a vacancy on an O site near the interface of SiO2 with polar-face 4H-SiC (structure model 3) (amorphous SiO2 on 4H-SiC(000-1) (C face), interface no. 2, 4.4 Å from the interface into the SiO2, site with 2 Si nearest neighbours) was studied in TASK (remark: one site in one model; the same calculation in HSE06 missed its lab check), where its effective correlation energy U (charge +1) equals -1.93 eV.
Within HSE06 on r2SCAN geometries, an H atom (neighbours Ga at 1.63 Å (which has 3 O), In at 2.27 Å (5 O); nearest O at 2.63 and 2.65 Å) at an O vacancy holding one H (charge 0; as H on metal; the missing O was bonded to 3 Ga; nearest metals Ga at 1.6 Å, Ga at 1.9 Å, Ga at 2.3 Å, In at 3.3 Å and In at 3.7 Å) in amorphous ternary oxide containing indium and gallium in a mole ratio of 1 to 2 (remark: not checked against measurements; a learned potential made the glass; it may ionize in a larger cell; this form is never the stable one in HSE06) is found to have an isotropic ¹H hyperfine coupling of 161 MHz, a principal ¹H hyperfine value (smallest in size) of 157 MHz, a principal ¹H hyperfine value (middle in size) of 159 MHz and a principal ¹H hyperfine value (largest in size) of 168 MHz.
a parallel bilayer of Bi2SeTe2 in AbCaB AbCaB stacking (stacking order: bottom → top, anions: uppercase) was studied in optB86b-vdW (remark: not checked against measurements; sensitive to the choice of valence shells), where its energy relative to AbCaB CaBcA stacking equals 31.37 meV per unit cell and its interlayer spacing between the facing atomic planes equals 3.130 Å.
polar orthorhombic (Pca21) Hf0.5Zr0.5O2 with La on 6.25% of the cation sites and Ta on 6.25% of the cation sites (clamped to the polar phase's (001) plane at -2% biaxial strain, in its own lowest orientation, one quasi-random Hf14Zr14La2Ta2O64 cell) was studied in HSE06 on r2SCAN+rVV10 geometries (remark: not checked against measurements), where its highest filled level relative to the polar Pca21 film's (aligned at the anions) equals -0.05 eV and its lowest empty level relative to the polar Pca21 film's (aligned at the anions) equals -0.06 eV.
A loss peak (mostly the C-H stretch of CH3 bonded to two Rh; the higher in wavenumber of 2 such) in the infrared difference spectrum (after less before, reacting groups only, field normal to the surface, 20 cm-1 line width) of the step Me* + H* → CH4 (earlier: CH4 dissociates at a bond to H) on bare (111)-oriented Rh (cell covering 1.0 square nanometres) was studied in r2SCAN+rVV10 (remark: not checked against measurements; the product may have lower forms), where its infrared intensity lost (per cell, as that of one line of the same height) equals 1.2 km/mol.
The reaction La-O + NH3 → La-NH2 + H-O of one molecule with one La-O bond in amorphous-phase La2O3 (one typical site with d(La–O) = 2.34 Å, CN(attacked La) = 7 O, CN(leaving O) = 4 La, ∠La–O–La = 96°, 102° and 102° to this bond) was studied in PBE0-D3(BJ) on r2SCAN+rVV10 geometries (remark: a learned potential made the glass), where its computed gap of the cell at Γ (before the molecule comes) equals 5.65 eV and its computed gap of the cell at Γ (with the molecule beside it, before it reacts) equals 5.68 eV.
Within HSE06 ΔSCF on r2SCAN+rVV10 geometries, an S atom (bonded to 2 H, and to In of the surface) of intact adsorbed H2S on clean InP(110) (coverage 0.68 × 10¹⁴ cm⁻²) (remark: its lab check passed, but had no case like this) is found to have a core-level S 2p3/2 binding energy (from the vacuum level of the adsorbate-free surface, calibrated to one measured line) of 168.43 eV.
Within DD-r2SCAN, a Mg-for-Cu substitution in Cu2O [Pn-3m] (N↑ − N↓ equivalent to 1 μB at q = 0 and 0 μB at q = -1, higher-lying local minimum at q = 0) (remark: such values missed their lab check) is found to have an emission width at 0 K (electron capture at charge 0) of 0.14 eV and an emission width at 0 K (hole capture at charge -1) of 0.15 eV.
Within rev-vdW-DF2, the reaction Ni(dmap)2* → Ni(CH3N(CH3)CH2C(CH3)O)(dmap)* + H* on Al/Ni-terminated NiAl(110) precovered with 2.4 CH3 per nm² (1.64 nm² cell, dmap: 1-dimethylamino-2-propoxide) (remark: this method missed its lab check on clean surfaces' barriers; any barrier to entering the layer is left out) is found to have an energy of the transition state relative to the gas-phase reactant of -0.59 eV.
A Mo-for-Pb substitution in galena (PbS) [Fm-3m] was studied in G₀W₀@r2SCAN + r2SCAN+rVV10 relaxation energies (remark: spin-orbit coupling matters here, and is left out; less sure for a partly filled d or f shell; a charge may not be stable; not converged with the cell's size; not checked against measurements), where its transition level above valence band (+4/+3) equals 0.33 eV.
Within PBEsol on HSE06+D3(BJ) geometries, an O vacancy (charge +2; 1.1 Å into the amorphous HfO2 from the interface; nearest its centre are O at 1.1 Å, Hf at 1.9 Å and Hf at 2.5 Å) in a stack of amorphous HfO2 on monolayer MoS2 (remark: atoms' shifts narrowly missed their lab check; one small model of the interface; the defect has rebonded away from its first site) is found to have an initial-state O 1s binding-energy shift caused by the defect (one atom 1.1 Å from the defect's centre) of 1.04 eV, an initial-state Hf 4f binding-energy shift caused by the defect (one atom 1.9 Å from the defect's centre) of 0.87 eV, an initial-state Hf 4f binding-energy shift caused by the defect (one atom 2.5 Å from the defect's centre) of 0.87 eV, an initial-state O 1s binding-energy shift caused by the defect (one atom 2.7 Å from the defect's centre) of 0.55 eV, an initial-state S 2p binding-energy shift caused by the defect (one atom 2.9 Å from the defect's centre) of 0.27 eV and an initial-state O 1s binding-energy shift caused by the defect (one atom 3.0 Å from the defect's centre) of 0.38 eV.
an isolated Mn adatom on clean β-Mo2N(001) (unreacted adsorbed state) was studied in PBEsol (remark: the same calculation in r2SCAN+rVV10 missed its lab check), where its binding energy against the free atom (positive if bound) equals 3.36 eV.
Within PBEsol ΔSCF on r2SCAN+rVV10 geometries, an F atom (bonded to C, and to Ti of the surface) of intact adsorbed hexafluoroacetylacetone (enol) on bare C54-phase TiSi2(001) (coverage 0.64 × 10¹⁴ cm⁻²) (remark: not checked against measurements; the thin slab distorts; the surface is metastable, as it has a lower form) is found to have a core-level F 1s binding-energy shift (relative to F bonded to C in gaseous Hhfac, a mean over 3 such atoms, after adding the adsorbate-free surface's work function) of -2.42 eV.
Within r2SCAN+rVV10, the band of the Si-O stretch of O bonded to Hf and Si (one mode per cell) at the reacting site after the step O-H* + HfCp2Me2 → O-Hf(C5H5)2Me* + CH4 on (101)-oriented alpha-cristobalite SiO2 with 4.9 Q3 Si-OH surface sites per nm² (cell covering 1.6 square nanometres) (remark: the product may have lower forms) is found to have a mean length of the stretching bonds of 1.598 Å, a Cartesian force constant between the bond's two atoms (along the bond) of 28.3 eV/Å² and a share of the named motion in the band of 58 %.
Within r2SCAN on HSE06 geometries, the complex formed by a Ga vacancy and a S-for-P substitution in zinc-blende GaP [F-43m] (charge 0, spin 1, about C3v symmetry, nucleus: Ga with 4 P at 2.34 to 2.37 Å, 2.34 Å from the atom with the most spin, mean of 3 alike) is found to have a net spin on the atom (in its Voronoi cell) of 0.004 electrons.
Within RPBE on r2SCAN geometries, Os migration by the interstitial mechanism in HfN [Fm-3m] (remark: not checked against measurements) is found to have a migration barrier (in all three dimensions) of 0.63 eV, a solution energy at the highest saddle (against bulk Os) of 10.46 eV, an energy of the true interstitial above the lowest form, where it takes a host atom's site of 0.40 eV and a migration barrier as a true interstitial, never resting on a host atom's site of 0.23 eV.
A C atom (in C6H14NSi; bonded to H, N and 2 C; one of 2 alike) of reacted SiH3(NiPr2) (split into C6H14NSi (on Ta) and 3 × H (on Ta)) on adsorbate-free Ta (110) facet (coverage 0.81 × 10¹⁴ cm⁻²) was studied in r2SCAN ΔSCF on r2SCAN+rVV10 geometries (remark: not checked against measurements; other products may be lower; a charge-transfer final state, so the main line may lie higher), where its core-level C 1s binding-energy shift (relative to C bonded to H, N and 2 C in gaseous SiH3(NiPr2), after adding the adsorbate-free surface's work function) equals -1.17 eV and its final-state (screening) part of the C 1s shift (relative to C bonded to H, N and 2 C in gaseous SiH3(NiPr2), after adding the adsorbate-free surface's work function) equals -1.86 eV.
Within rev-vdW-DF2, the band of the W-O stretch of O bonded to Mo and W (mixed with the Mo-O stretch of O bonded to Mo and W; one mode per cell) at the reacting site before the step MoO2Cl* → MoO2* + Cl* (earlier: MoO2Cl2 dissociates at its bond to Cl) on bare W(110) (1.1 nm² cell) (remark: such values missed their lab check in r2SCAN+rVV10; other bonds also changed, which the equation doesn't show) is found to have a harmonic wavenumber of 465 cm-1.
A Ga atom (bonded to 3 C, and to O of the surface) of intact adsorbed GaEt3 on amorphous Al2O3 with 7.2 F per nm² (coverage 0.90 per nm²) was studied in PBEsol ΔSCF on r2SCAN+rVV10 geometries (remark: not checked against measurements; one small patch, and a learned potential made the glass; the surface is metastable, as it has a lower form; a bond of the surface opens), where its core-level Ga 2p3/2 binding-energy shift (relative to Ga bonded to 3 C in gaseous GaEt3) equals 1.01 eV.
Within r2SCAN+rVV10, a shorted capacitor of tetragonal (P4mm) KNbO3 (001) between Rh-ended RhAl(001) electrodes (16 cation planes thick, ending in NbO2 below and KO above, CsCl-type RhAl strained to fit the film, abrupt single-domain model, polarized toward the top interface, planes counted from the interface that the polarization points away from) (remark: not checked against measurements; the electrode is strained by up to 5.6%) is found to have a mean cation Bader charge in cation plane 1 of 2.61 e, a mean cation Bader charge in cation plane 2 of 0.84 e, a mean cation Bader charge in cation plane 3 of 2.84 e, a mean cation Bader charge in cation plane 4 of 0.83 e, a mean cation Bader charge in cation plane 5 of 2.85 e and a mean cation Bader charge in cation plane 6 of 0.83 e.
A Si atom (in a molecule with no bond to the surface; bonded to H and 3 N) of intact adsorbed SiH(NMe2)3 on β-Si3N4 (0001) facet functionalized with NH2 at 6.0/nm² and NH at 6.0/nm² (coverage 0.67 × 10¹⁴ cm⁻²) was studied in r2SCAN ΔSCF on r2SCAN+rVV10 geometries (remark: its lab check passed, but had no case like this), where its core-level Si 2p3/2 binding energy (from the vacuum level of the adsorbate-free surface, calibrated to one measured line) equals 105.73 eV, its core-level Si 2p3/2 binding-energy shift (relative to the substrate's own line) equals 1.06 eV, its initial-state part of the Si 2p3/2 shift (relative to the substrate's own line) equals 0.46 eV and its final-state (screening) part of the Si 2p3/2 shift (relative to the substrate's own line) equals 0.60 eV.
The recoil ejection of AlCl2 from the surface of Cl/Al(110) at a coverage of 8.9 atoms/nm² (single-trajectory MD, 3.123 eV recoil of the whole AlCl2 group along the outward surface normal, 2 Al-Cl bonds to the surface, Al 1.66 Å below the highest atom, 0.90 nm² cell, 0 K, departing fragment including ligands taken along by the kicked atoms and excluding any that broke off) was studied in r2SCAN molecular dynamics (remark: may be off, as the trajectory didn't conserve energy well), where its magnetic moment within the departing fragment's atomic spheres (at 251.86 fs) equals 0.00 μB, its magnetic moment within the departing fragment's atomic spheres (at 318.06 fs) equals 0.00 μB and its magnetic moment within the departing fragment's atomic spheres (at 582.97 fs) equals 0.00 μB.
An Au-for-Ga substitution in wurtzite GaN (charge -1, spin 1/2, about C3v symmetry, nucleus: N with 3 Ga at 1.88 to 1.90 Å and 1 Au at 2.22 Å, 2.22 Å from the atom with the most spin, mean of 3 alike) was studied in PBEsol on HSE06 geometries, where its isotropic ¹⁴N hyperfine coupling a equals 2.18 MHz, its axial ¹⁴N hyperfine coupling b (A∥ = a + 2b) equals 3.10 MHz, its quadrupole coupling eQVzz/h of ¹⁴N equals 0.59 MHz and its net spin on the atom (in its Voronoi cell) equals 0.062 electrons.
gaseous AlHBr (name: bromohydridoaluminium) was studied in G0W0@ωB97X-D3(BJ)//ωB97X-D3(BJ) (remark: not checked against measurements), where its binding energy of occupied level 7 (counted from the highest, with levels of like energy grouped) equals 14.6 eV and its binding energy of occupied level 8 (counted from the highest, with levels of like energy grouped) equals 23.9 eV.